- Zn3Si2GeS9, freestanding sheet: DFT (LDA) (remark: doubtful: the cell and its end members may not have kept one structure) ΔE_mix vs. isostructural 2D ZnSiS3 and 2D ZnGeS3 -23.18 meV per atom